Simulation summary

When Ta impurity at the bcc W Σ9 (114)[1-10] symmetric tilt GB (substituting for W, 4.69 solute atoms per nm²) is calculated with PBEsol with spin–orbit coupling + Landauer transport (remark: the same calculation in r2SCAN missed its lab check on pure metals' clean boundaries; may not be converged), the RA_doped − RA_clean is -0.080 fΩ m², the specific resistance is 1.52 fΩ m², the mean electron reflectivity is 55.1 % and the area-normalised Landauer conductance, G/A is 0.3627 ×10¹⁵ S/m².
When Ti at the Σ5 CSL twist boundary on the (001) plane of fcc Ir (substituting for Ir, 2.71 solute atoms per nm²) is calculated with LAK + Landauer transport (remark: the same calculation in r2SCAN missed its lab check on pure metals' clean boundaries; may not be converged), the RA_doped − RA_clean is 0.173 fΩ m², the specific resistance is 0.797 fΩ m², the mean electron reflectivity is 61.3 % and the area-normalised Landauer conductance, G/A is 0.7700 ×10¹⁵ S/m².
We ran r2SCAN + Landauer transport on Mg at the Σ19 (331)[1-10] symmetric tilt grain boundary in fcc Cu (substituting for Cu, 0.9 solute atoms per nm²) (remark: this method missed its lab check on pure metals' clean boundaries; may not be converged) and found that its RA_doped − RA_clean is -0.002 fΩ m², its specific resistance is 0.253 fΩ m², its mean electron reflectivity is 22.6 % and its area-normalised Landauer conductance, G/A is 0.8947 ×10¹⁵ S/m².
We ran PBEsol + Landauer transport on silver at a Σ5 (001) twist boundary in body-centered cubic molybdenum (substituting for Mo, 1.01 solute atoms per nm²) (remark: the same calculation in r2SCAN missed its lab check on pure metals' clean boundaries; may not be converged) and found that its RA_doped − RA_clean is 0.010 fΩ m², its specific resistance is 1.08 fΩ m², its mean electron reflectivity is 57.8 % and its area-normalised Landauer conductance, G/A is 0.5371 ×10¹⁵ S/m².
When Ta on the Sc site at the Σ5 (310)[001] symmetric tilt grain boundary of L1_2 Al3Sc (0.95 solute atoms per nm²) is calculated with r2SCAN + Landauer transport (remark: this method missed its lab check on pure metals' clean boundaries; may not be converged), the RA_doped − RA_clean is -0.010 fΩ m², the specific resistance is 1.79 fΩ m², the mean electron reflectivity is 50.8 % and the area-normalised Landauer conductance, G/A is 0.2846 ×10¹⁵ S/m².
When W impurity at the fcc Rh Σ9 (221)[1-10] symmetric tilt GB (substituting for Rh, 4.62 solute atoms per nm²) is calculated with r2SCAN + Landauer transport (remark: this method missed its lab check on pure metals' clean boundaries; may not be converged), the RA_doped − RA_clean is 0.218 fΩ m², the specific resistance is 0.623 fΩ m², the mean electron reflectivity is 58.4 % and the area-normalised Landauer conductance, G/A is 0.9381 ×10¹⁵ S/m².
We ran r2SCAN + Landauer transport on Σ3 (111)[1-10] symmetric tilt grain boundary of CsCl-structured NiAl with substitutional W on Al sites (7.04 solute atoms per nm²) (remark: this method missed its lab check on pure metals' clean boundaries; may not be converged) and found that its RA_doped − RA_clean is 0.788 fΩ m², its specific resistance is 1.49 fΩ m², its mean electron reflectivity is 61.6 % and its area-normalised Landauer conductance, G/A is 0.4143 ×10¹⁵ S/m².